Computed values

Task: estimate the r2SCAN+rVV10 result for CaMg₃Te₄ [#166].
Answer: net spin moment 0.00 μB per atom

Task: estimate the r²SCAN result for Hf2BC [Cmcm].
Answer: net spin moment 0.00 μB per atom

Q: What does r²SCAN give for Sr3Ir4In4 [I-43m]?
A: The net spin moment is 0.00 μB per atom.

Q: What does r²SCAN give for LuScAu₂Ge₂ [#156]?
A: The net spin moment is 0.00 μB per atom.

Q: What does r²SCAN give for Na₂LiPdH₆ [#225]?
A: The net spin moment is 0.00 μB per atom.

Q: What does r²SCAN give for Li4Ba3SrF12 [Im-3m]?
A: The net spin moment is 0.00 μB per atom.

Q: What does r²SCAN give for ZrIn₃SiTe [#129]?
A: The net spin moment is 0.00 μB per atom.

Task: estimate the r2SCAN+rVV10 result for BaPtI₆ [#15].
Answer: net spin moment 0.00 μB per atom

Task: estimate the r2SCAN+D4 result for Zn₂SeCl₂ [#119].
Answer: net spin moment 0.00 μB per atom

Q: What does r²SCAN give for TlBiMo₂O₈ [#23]?
A: The net spin moment is 0.00 μB per atom.

Q: What does r²SCAN give for rhombohedral ZnIn2S4 [R3m]?
A: The net spin moment is 0.00 μB per atom.

Q: What does r²SCAN give for Yb₂Bi [#194]?
A: The net spin moment is 0.00 μB per atom.

Task: estimate the r²SCAN result for LiMg₂Pt₂Sb₂ [#115].
Answer: net spin moment 0.00 μB per atom

Q: What does r2SCAN+rVV10 give for Hg5O [R-3m]?
A: The net spin moment is 0.00 μB per atom.

Q: What does PBEsol give for TiGeTe [#129]?
A: The net spin moment is 0.00 μB per atom.

Task: estimate the r2SCANh result for LaGaH₆ [#148].
Answer: net spin moment 0.00 μB per atom